First-principles data

Task: estimate the r2SCAN+rVV10 result for the reaction SiH2* → SiH* + H* (decomposition of an adsorbed fragment; the group's H moves to a surface Si atom that is bonded to its site) bridging neighbouring atoms of two dimers in one row (Si and Ge) on Si(001) 2×1 surface without co-adsorbates (periodic surface cell, 2.36 nm²) (remark: not checked against measurements).
Answer: reaction energy to the product, at the best site found -0.45 eV

Q: What does LC-ωPBE-D3(BJ)/SMD//B3LYP-D4 give for the Ti(OH)3(NHTi(OH)3) → Ti(OH)3(OP(O)(OH)2) step in water (H3PO4 consumed, Ti(OH)3(NH2) produced) (in pure water, 1 M undissociated molecules, continuum solvation only) (remark: checked against only a few measurements)?
A: The Gibbs free energy change for the reaction at 25 °C is -88.7 kJ/mol.

Q: What does DFT-r2SCAN give for an O atom (bonded to 2 In and 1 Ga; 2.88 Å from the defect) at interstitial H (charge -1; as H on metal; nearest metals Zn at 1.7 Å, In at 1.9 Å, Zn at 2.4 Å, In at 3.1 Å and Ga at 3.5 Å) in InGaZnO4 in the amorphous phase (remark: not checked against measurements; a learned potential made the glass; usually not the lowest form at this charge; without the cell's charged background, about 0.2 eV higher per unit of positive charge; with the core hole its sign may differ)?
A: The O 1s XPS binding energy shift (initial-state approximation) referenced to the mean of all O sites in the defect-free film is -0.42 eV and the change in the atom's initial-state O 1s binding energy on introducing the defect is -0.15 eV.

Q: What does r2SCAN+rVV10 give for a C atom (in C2H6Al; bonded to 3 H and Al; one of 2 alike) of reacted AlMe3 (split into C2H6Al (on O) and CH3 (on Si)) on surface of dried amorphous SiO2, with exposed Si atoms under strain and 1.4 free OH per square nanometre (surface coverage 0.69 nm⁻²) (remark: one small patch, and a learned potential made the glass; the surface is metastable, as it has a lower form; other products may be lower)?
A: The distance from C to its nearest bonded H neighbour is 1.09 Å, the maximum C–H bond length is 1.10 Å, the internuclear distance of the carbon-aluminum bond is 1.95 Å and the Δz above the uppermost heavy atom of the adsorbate-free surface is 1.2 Å.